Simulation summary

compound  symmetry  theory  formation energy from the elements [eV per atom]
MnNb₂N₃  P6₃/mmc  r2SCAN  -1.07
Ba₂HfReN₅  Imma  r2SCAN  -1.18